tetragonal Al₂Os₂GdB (P4/mmm) was studied in DFT-r2SCAN, where its formation energy equals -0.56 eV/atom.
cubic BiPt₄Sr (F4̄3m) was studied in DFT-r2SCAN, where its formation energy equals -0.51 eV/atom.
monoclinic C₁₂H₁₀CuN₆S₂ (C2/c) was studied in r2SCAN+rVV10, where its formation energy equals 0.01 eV/atom.
orthorhombic RuMnY (Imma) was studied in DFT-r2SCAN, where its formation energy equals -0.29 eV/atom.
monoclinic PdIr₃Zr₄ (Pm) was studied in DFT-r2SCAN, where its formation energy equals -0.91 eV/atom.
Within DFT-r2SCAN, monoclinic NiMnSi₂ (Cm) is found to have a formation energy of -0.31 eV/atom.
Within r2SCAN+rVV10, orthorhombic NH₄AuBr₃ (Pmc2₁) is found to have a formation energy of -0.47 eV/atom.
Ba2HfP2N6 (R-3m) was studied in DFT-r2SCAN, where its formation energy equals -1.20 eV/atom.
Within DFT-r2SCAN, orthorhombic Co₅Ca₂C₄ (Fmmm) is found to have a formation energy of 0.05 eV/atom.
Sr2N2Br (C2/c) was studied in DFT-r2SCAN, where its formation energy equals -1.26 eV/atom.
monoclinic BiAg₃F₈ (P2) was studied in DFT-r2SCAN, where its formation energy equals -1.61 eV/atom.
tetragonal Zn₂Ir (P4/mmm) was studied in DFT-r2SCAN, where its formation energy equals -0.27 eV/atom.
Within DFT-r2SCAN, MgSnP2O7 (P-1) is found to have a formation energy of -2.36 eV/atom.
orthorhombic Ag₂AsO₄ (Fddd) was studied in DFT-r2SCAN, where its formation energy equals -0.79 eV/atom.
Within DFT-r2SCAN, tetragonal Al₂AgPtLa (P4/nmm) is found to have a formation energy of -0.83 eV/atom.
triclinic C₁₃H₈BrClFNO (P1̄) was studied in r2SCAN+rVV10, where its formation energy equals -0.14 eV/atom.
Within r2SCAN+U, orthorhombic InSc₃Cu₃Ba₃O₁₂ (I222) is found to have a formation energy of -2.64 eV/atom.
Within DFT-r2SCAN, monoclinic PtFe₃P₈ (P2/m) is found to have a formation energy of -0.43 eV/atom.
rhombohedral TiY₃Na₄S₈ (R3̄m) was studied in DFT-r2SCAN, where its formation energy equals -1.98 eV/atom.
trigonal Pt₂CeCaAs₂ (P3̄m1) was studied in DFT-r2SCAN, where its formation energy equals -1.28 eV/atom.
Rb3Cr2US6 (C2/m) was studied in DFT-r2SCAN, where its formation energy equals -1.38 eV/atom.
Mn8Ru (I4/mmm) was studied in DFT-r2SCAN, where its formation energy equals -0.06 eV/atom.
cubic Mn₂₃Yb₆ (Fm3̄m) was studied in DFT-r2SCAN, where its formation energy equals -0.07 eV/atom.
When CdTe (F-43m) is measured, the formation enthalpy is -92 kJ/mol (298 K). Within r2SCAN+rVV10, tetragonal CdTe (P4₂/mnm) is found to have a formation energy of -0.46 eV/atom.
Within DFT-r2SCAN, ZrTiSbP (P63mc) is found to have a formation energy of -1.14 eV/atom.
Within DFT-r2SCAN, rhombohedral Pd₄MgSc₂La (R3̄m) is found to have a formation energy of -0.80 eV/atom.
WRhPt4 (Pmmm) was studied in DFT-r2SCAN, where its formation energy equals -0.20 eV/atom.
SrAgScTe3 (Pnma) was studied in r2SCAN+rVV10, where its formation energy equals -1.32 eV/atom.
rhombohedral FrAtBr₂ (R3̄m) was studied in r2SCAN+rVV10, where its formation energy equals -1.13 eV/atom.
monoclinic Zn₃SrGe₂ (C2/m) was studied in DFT-r2SCAN, where its formation energy equals -0.29 eV/atom.
Within r2SCAN+U, monoclinic TiCoLa₂O₆ (P2₁/c) is found to have a formation energy of -3.25 eV/atom.
hexagonal Mo₆BaTe₃S₃ (P6̄) was studied in r2SCAN+rVV10, where its formation energy equals -0.75 eV/atom.